At the LDA level, wurtzite-structure ZnO with 4.17% cation-site occupancy by aluminum and 2.08% charge-compensating metal-site vacancies (unstressed, disorder represented by a single Zn45Al2O48 quasirandom cell) (remark: the same calculation in r2SCAN+rVV10 missed its lab check) shows a high-frequency dielectric constant perpendicular to the c axis of 4.82 and an εzz^∞ (z ∥ c) of 4.86.
At the r2SCAN+rVV10 level, wurtzite-structure ZnO with 4.17% cation-site occupancy by cerium and 4.17% charge-compensating metal-site vacancies (unstressed, disorder represented by a single Zn44Ce2O48 quasirandom cell) (remark: this method missed its lab check) shows a high-frequency dielectric constant perpendicular to the c axis of 4.40 and an εzz^∞ (z ∥ c) of 4.53.